[r2SCAN on HSE06 geometries] wurtzite GaN, nearest-neighbor Mn_Ga–N_i pair, charge -1, spin 2, about Cs symmetry, nucleus: Ga with 5 N at 1.93 to 2.03 Å, 3.16 Å from the atom with the most spin: C_Q(⁶⁹Ga) = 27.1 MHz, atomic spin population (Voronoi partitioning) = 0.011 electrons